DFT results

r²SCAN gives ordered Sc0.5Al0.5N (space group No. 33) a max. principal κ_L (300 K, BTE, r2SCAN) of 43.20 W m-1 K-1.
r²SCAN predicts that the (100) surface plane of Ti4CN (space group No. 14) has a specific surface energy of 2.81 J/m².